First-principles data

Formula & Space group & System & Functional & Remark & Formation energy E_f [eV] \\
\hline
ordered In0.125Ga0.875P0.25As0.75 & P1, No. 1 & neutral arsenic vacancy (site 1 of 6), 32-site supercell, all Δμ = 0 relative to the elemental phases & r2SCAN+SOC & doubtful: it includes the strain energy of another functional's geometry & 2.93 \\
As2PS3Y6 & P-1, No. 2 & neutral yttrium vacancy (next to 3 As and 3 S), 36-site supercell, all Δμ = 0 relative to the elemental phases & SevenNet-l3i5 (machine-learned potential) & - & 2.45 \\